Computed values

## BaSrZrMnO6 (F-43m), spins 120° spiral
DFT-PBEsol results
maximum local spin moment: 2.318 Bohr magnetons
E − E(FM start): -37.67 meV per Mn atom

## Zr6AlSnC2 (Fm-3m, cubic), with the lattice vectors of Ti6AlSnC2
HISS results
density of states within about 0.2 eV of the Fermi energy: 0.288 states/eV per atom

## Hf2TiO5 (Cmc21, orthorhombic), pressurized to 8 GPa
DFT-r2SCAN results
remark: doubtful: the cell's symmetry or starting geometry may have kept it from a lower structure
density of states within about 0.4 eV of the Fermi energy: 0.261 states/eV per atom
spin polarization ratio near the Fermi energy: 52.47 %
maximum local spin moment: 1.131 Bohr magnetons

## HfNbGe2 (P-6m2, hexagonal), pressurized to 5 GPa
DFT (LDA) results
volume: 17.7 Å3/atom